KMgSb in P4/nmm / GW (G0W0@LDA) / calculated band gap 2.06 eV
hexagonal AlTi in No. 187, under biaxial strain of -1% in the (0001) plane / EAM (force field) / minimum optical phonon frequency ω_min at the Γ point (imaginary modes negative) 93.51 cm^-1